PBEsol+D3(BJ) predicts that Pb substituting for Tl (site 1 of 2) in RbLaTl2I6 (space group R3) (1 in 6) has a M_tot per cell of 1 μ_B and a largest local spin magnetic moment μ_spin of 0.448 μ_B. DFT-PBEsol predicts that substitutional gold on the rhodium site (Au_Rh) (next to 9 Rh and 3 Ru) in Ru7Rh5 (space group P-6m2, No. 187) (6.67% Au doping) has a density of states N(E) averaged over approximately EF ± 0.4 eV of 1.058 states/eV per atom. DFT-PBEsol gives a two-dimensional structure of Ge2Sb4STe7 (space group Pm, No. 6) (2 layers thick) (remark: doubtful) a WF of 5.38 eV. DFT-r2SCAN gives substitutional cadmium on the scandium site (Cd_Sc) (site 2 of 2) in Sc3ZrGa12 (space group P4/mmm, No. 123) (1 out of 6) an a of 4.061 angstrom, a unit-cell edge length c of 16.77 angstrom, a ⟨dNN⟩ (dopant site, 12-fold coordination) of 3.094 angstrom and a lattice volume change on a per-atom basis of 2.175 %. WC predicts that the (110) facet of LaAgInGa (space group F-43m, No. 216) (5.0-Å-thick slab) (remark: doubtful: it includes the strain energy of another functional's geometry) has a surface energy per unit area of 0.96 J m⁻². optPBE-vdW predicts that the (110) surface of VMnCoSi (space group F-43m) (5.9 Å film) has a density of states N(E) averaged over approximately EF ± 0.2 eV of 0.856 states/eV per atom, a spin polarization ratio near the Fermi energy of -5.03 % and a largest local spin magnetic moment μ_spin of 0.496 μ_B. rVV10 predicts that a neutral Se vacancy (site 1 of 3) in TaW3S2Se6 (space group Pmm2) (24-atom cell, from the pure elements) has an energy of formation of 2.94 eV. SevenNet-l3i5+D3(BJ) (machine-learned potential) predicts that a neutral P vacancy (site 4 of 4) in In7GaP8 (space group Fmm2) (32-atom cell, from the pure elements) has an energy of formation of 1.98 eV. DFT-r2SCAN predicts that RuRh2Pt (space group I-4m2, No. 119) has a density of states N(E) averaged over approximately EF ± 0.2 eV of 1.169 states/eV per atom and an average electron speed at the Fermi level of 4.613 10⁵ m/s. DFT-HSE06 predicts that Hf6In5Sb (space group Cmmm, No. 65) (remark: doubtful: it includes the strain energy of another functional's geometry) has a formation enthalpy of -0.23 eV atom⁻¹. DFT-PBEsol gives a (11-20)-oriented film of Ba4CaTe5 (~10 Å thick ({110} of the parent cubic lattice), outermost Ba replaced by Sr) a ⟨dNN⟩ of 3.201 angstrom, a thickness excluding van der Waals radii of 7.343 angstrom and a minimum distance d_min from a substitution site to any atom in the rest of the slab of 3.187 angstrom. SevenNet-0 (machine-learned potential) predicts that a neutral Pd vacancy (site 3 of 5) in ScPd14Au (space group P4/mmm) (32-atom cell, from the pure elements) has an energy of formation of 1.14 eV.